Task: estimate the PBEsol ΔSCF on r2SCAN+rVV10 geometries result for a surface O atom (bonded to H and 3 Zr; donating an H bond to Cl; 0.7 Å below the adsorbate-free surface's top heavy atom) beside intact adsorbed TaCl5 on hydroxylated monoclinic ZrO$_{2}$(-111) surface (4.5 bridging OH/nm²) (at a coverage of 0.75/nm²) (remark: its lab check passed, but had no case like this; a bond of the surface opens).
Answer: O 1s binding energy (referenced to the vacuum level of the adsorbate-free surface, calibrated to one measured line) 536.62 eV and O 1s binding energy shift relative to the substrate peak 1.79 eV

Q: What does r2SCAN meta-GGA give for an O atom (bonded to 3 In and 1 Zn at 1.94 to 2.36 Å) in amorphous InGaZnO_x (In/Ga/Zn molar ratio 5/1/3) (non-defective cell, melt-quench realization 5) (remark: such values missed their lab check; a learned potential made the glass)?
A: The C_Q(¹⁷O) is 2.26 MHz and the EFG asymmetry parameter η is 0.14.

Q: What does r2SCAN+rVV10//rev-vdW-DF2 give for CCHCHCC* → CHCC* + CHC* on Cu(111) (remark: the same calculation in rev-vdW-DF2 missed its lab check)?
A: The E$_{a}$ from the adsorbed reactant is 1.88 eV.

Q: What does r2SCAN+rVV10 give for polar o-Hf$_{0.75}$Zr$_{0.25}$O$_{2}$ with 6.25% of the cations replaced by Al and 1.56% of the O sites left vacant as compensation (all stresses relaxed to zero, one SQS model Hf$_{23}$Zr$_{7}$Al$_{2}$O$_{63}$, homogeneous (not domain-wall) switching with polar and spacer layers swapped)?
A: The transition-state cell volume normalized per cation site is 33.06 Å^3 and the computed band gap E$_{g}$ (at the transition state) is 4.27 eV.

Task: estimate the r2SCAN meta-GGA result for oxygen in an interstitial position in platinum dialuminide (Fm-3m) (p(O$_{2}$) = 1 bar, compound formation neglected) (remark: not checked against measurements; the lowest interstitial has a host atom off its site, which may take a high barrier to reach; in the undisturbed crystal it would dissolve less, bind to vacancies more strongly and perhaps move faster; beyond the dilute limit, so only a formal value).
Answer: log10 of the oxygen solubility (atoms per host atom) at 100 °C 28.2, log10 of the oxygen solubility (atoms per host atom) at 400 °C 14.2 and log10 of the oxygen solubility (atoms per host atom) at 800 °C 7.8

Task: estimate the r2SCAN meta-GGA result for Al$_{0.75}$Sc$_{0.25}$N in the flat-layer P6_3/mmc-type hexagonal structure (planarity imposed), cation sites 6.25% occupied by Hf and 2.08% vacant for charge neutrality (ε$_{xx}$ = ε$_{yy}$ = +1% referred to the wurtzite phase's (0001) plane, one SQS realization, Al$_{32}$Sc$_{12}$Hf$_{3}$N$_{48}$) (remark: not checked against measurements).
Answer: energy relative to the wurtzite film 154.1 meV per formula unit

Q: What does harmonic transition-state theory on RPBE//rev-vdW-DF2 give for Ir(100): cyclo[CH$_{2}$CH$_{2}$CH$_{2}$CH$_{2}$CH$_{2}$CH]* → cyclo[CH$_{2}$CH$_{2}$CH$_{2}$CH$_{2}$CHCH]* + H*?
A: The log10 of the forward rate constant in s⁻¹ at 200 °C is 8.9, the log10 of the forward rate constant in s⁻¹ at 300 °C is 9.6, the log10 of the forward rate constant in s⁻¹ at 400 °C is 10.1 and the log10 of the reverse rate coefficient in s⁻¹ per surface site at 300 °C, for unit coverages of the reacting species is 5.0.

Task: estimate the HSE06 (partly with r2SCAN force constants) + T-matrix result for boron replacing indium in bixbyite indium oxide (In site with C2 symmetry, neutral charge state, off-site B resembling an interstitial-vacancy pair) (remark: not checked against measurements).
Answer: lowest resonant phonon-scattering frequency, sharp or broad, from the scattering phase shifts 2.1 THz